Calculated properties

crystal	symmetry	case	theory	remark	result
Mo3Al	Pm-3n	free-standing 1.42 nm thick (100) film, 11 atomic planes, top and bottom surfaces both Al/Mo-terminated, 300 K, in-plane transport along the more conductive <100> direction	PBEsol + non-self-consistent spin-orbit coupling on rescaled r²SCAN geometries	not checked against measurements	ballistic conductance per width (Fermi level shifted by -0.2 eV) 9.30 G₀/nm; ballistic conductance per width (Fermi level shifted by -0.1 eV) 9.98 G₀/nm; ballistic conductance per width (Fermi level shifted by +0.1 eV) 10.2 G₀/nm; ballistic conductance per width (Fermi level shifted by +0.2 eV) 11.3 G₀/nm
hexagonal La2O3	P-3m1	Ni incorporated on the La sublattice, charge -2, spin 1/2, about C1 symmetry, nucleus: La with 7 O at 2.37 to 2.72 Å and 1 Ni at 3.02 Å, 3.02 Å from the atom with the most spin	r²SCAN on HSE06 geometries	hardly checked against measurements for such a metal; the isotropic part lacks core polarization	isotropic ¹³⁹La hyperfine coupling a -7.92 MHz; axial ¹³⁹La hyperfine coupling b (A∥ = a + 2b) -0.85 MHz
substitutional Ru on the Al site at the Σ5(210)[001] symmetric tilt grain boundary of CsCl-type RuAl	-	solute coverage 0.84 atoms/nm²	RPBE	not checked against measurements	segregation energy from the same sort of site in bulk RuAl (negative if bound) (most stable site) -0.65 eV
GaF3 (bulk)	R-3c	etch reaction GaF3(s) + 2 H2O(g) → GaF(OH)2(g) + 2 HF(g)	r²SCAN+rVV10	-	overall reaction energy per atom removed 3.31 eV
cubic Y2O3	Ia-3	N on O's site, net spin 0 μB at charge +1 and 1 μB at charge 0	r²SCAN	one charge is never the lowest (negative U); the spin is unsure; the carrier changes its orbital on the way; one vibration describes it poorly; from an extrapolated curve; such barriers missed their lab check, and real ones can be far lower	classical capture barrier from the configuration-coordinate curves (electron capture at charge +1) 0.00 eV
ordered Mg0.25Zn0.75Se	P-43m	Fe interstitial, ordered alloy	r²SCAN with HSE06 band edges	a lower state may be missing; a further charge may be stable	lowest stable charge 0.00 e
bare Ru(0001)	-	band of the C-O stretch of O bonded to C and Ru (the higher in wavenumber of 2 such; one mode per cell) at the reacting site before the step W(CO)5* → W(CO)4* + CO* (earlier: W(CO)6 dissociates at its bond to CO), 1.0 nm² cell	GGA-PBEsol	such values missed their lab check in r2SCAN+rVV10	harmonic wavenumber 1508 cm-1
gas-phase reaction Ti(N(CH3)2)4 + cyclo[NHSiH2NHSiH2] → Ti(NHSiH2NHSiH2N(CH3)2)(N(CH3)2)3	-	second reactant: a molecular model of a silazane ring of two Si; surface modeled: silicon nitride	PBE0-D3(BJ) on a saddle from the learned potential OrbMol-v2	not checked against measurements; DFT didn't confirm this saddle; a structure keeps a stray imaginary mode	transition-state electronic energy relative to the separated reactants (singlet path) -27.3 kJ/mol
rock-salt Zn0.67Mg0.33O with 8.33% Sc substitution and 4.17% compensating cation vacancies (both per cation site)	-	stress-free, Zn26Mg16Sc4O48 SQS supercell, one configuration	r²SCAN+rVV10	this method missed its lab check	energy relative to the wurtzite phase -65.1 meV per formula unit
surface reaction NH3_ads + Br_ads → NH2_ads + HBr_ads on Si-terminated Mo5Si3(110)	-	-	harmonic transition-state theory on RPBE//rev-vdW-DF2	-	log10 of the forward rate constant in s⁻¹ (200 °C, per site at unit coverages) -2.4; log10 of the forward rate constant in s⁻¹ (300 °C, per site at unit coverages) 0.2; log10 of the forward rate constant in s⁻¹ (400 °C, per site at unit coverages) 2.0; log10 of the backward rate constant in s⁻¹ (300 °C, per site at unit coverages) 8.2
BN	F-43m	C on B's site next to interstitial H, charge -1, spin 1/2, about Cs symmetry, nucleus: B with 4 N at 1.49 to 1.59 Å, 2.38 Å from the atom with the most spin	r²SCAN on HSE06 geometries	this charge is never the stable one	quadrupole coupling eQVzz/h of ¹¹B -0.96 MHz; net spin on the atom (in its Voronoi cell) 0.003 electrons
intermediate in the aqueous cleavage of the Ge-H bond of Ge(SiH3)3-H (a cluster model of SiGe) by OH⁻ with N(CH3)4⁺	-	3 further explicit waters, etchant at 1 mol/L, its parts already together, direct path with no adduct; at this point: with the bond broken and a new group on the center	ωB97M-V/SMD//B3LYP-D4	-	intrinsic atomic orbital charge on the central Ge 0.30 e; intrinsic atomic orbital charge on the leaving H -0.57 e; Ge-O Wiberg bond order (new bond) 0.74
amorphous HfO2 with a surface OH density of 6.7 nm⁻²	-	band of the bend of OH bonded to two Hf (the 4th highest in wavenumber of 5 such; one mode per cell) at the reacting site after the step O-H* + O-HfCl3* → (O)2HfCl2* + HCl (earlier: HfCl4 binds at O-H and loses Cl as HCl), A_cell = 1.2 nm²	rev-vdW-DF2	such values missed their lab check in r2SCAN+rVV10; one small patch, and a learned potential made the glass; the product may have lower forms	harmonic wavenumber 740 cm-1
an O vacancy with added 2 H near the interface of La-doped HfO2/SiO2 on Si(001)	-	0.2 Å into the amorphous HfO2 from interface 2, the first interface of SiO2 with HfO2	r²SCAN	one site in one model; includes a wider rearrangement of the stack; a lower structure may be missing; the passivant doesn't stay bonded at the defect; its depth differs with its charge; not checked against measurements	binding energy (positive if bound) relative to 2 separate atoms of interstitial H 4.2 Å into the amorphous HfO2 (Fermi level at the VBM of Si) -0.23 eV
amorphous InGaZnO4 with 6.9 OH per nm²	-	band of the bend of OH bonded to Ga and In (the higher in wavenumber of 2 such; one mode per cell) at the reacting site after the step O-AlCl2* + H2O → O-AlCl(OH)* + HCl (earlier: AlCl3 monomer binds at O-H and loses Cl as HCl), 1.2 nm² cell	rev-vdW-DF2	such values missed their lab check in r2SCAN+rVV10; one small patch, and a learned potential made the glass; the product may have lower forms	harmonic wavenumber 1104 cm-1
Cl on O's site in amorphous Ga-Zn oxide (Ga:Zn = 2:1)	-	mean over sites	r²SCAN	a learned potential made the glass; not checked against measurements; a lower hop is often missed; one hop doesn't show how mobile it is	lowest single-hop barrier (charge +1, Cl moves to another place) 1.68 eV